Simulation summary

At the vdW-DF2 level, Ta2Zn2O7 (space group C2/m) shows a ΔE_f of -2.73 eV atom⁻¹.

At the SevenNet-0 (machine-learned potential) level, Al3LaC3 (space group P6_3/mmc) (-1.2% equibiaxial strain in (0001)) shows a total energy per atom referenced to zero strain of 3.497 meV per atom and a mean in-plane normal stress in the tension-positive convention of -3.546 GPa.

At the r2SCAN meta-GGA level, MnHgBa3O6 (space group R-3c) shows a maximum atom-resolved spin moment of 2.930 μ_B.

According to PBE+D3(BJ), W4S3Se5 (space group P3m1) (+1% biaxial strain in the (0001) plane) has a hole effective mass m_h* harmonically averaged over directions of 0.858 mₑ, a total energy per atom referenced to zero strain of 2.871 meV per atom and a mean in-plane normal stress in the tension-positive convention of 2.487 GPa.

At the DFT (PBEsol) level, Ga2AlYN4 (space group I-4) shows an atomic volume of 12.5 Å^3/atom.

According to DFT (PBE), wurtzite CdS ((0001) in-plane biaxial strain of +1.6%, no out-of-plane cell relaxation) (remark: doubtful) has a static k value of 10.6. As measured, unstrained CdS (P63mc) has a static permittivity of 8.9 (300 K).

At the DFT (PBEsol) level, MoSi (space group Cmmm) shows an atomic volume of 14.1 Å^3/atom.

At the r2SCAN meta-GGA level, anatase-type SnO2 (space group I41/amd) (+2.4% biaxial strain in the (001) plane) shows a m_e* of 0.25 mₑ. Measurements on unstrained SnO2 (P42/mnm) find an electron mass of 0.3 m_e (density-of-states).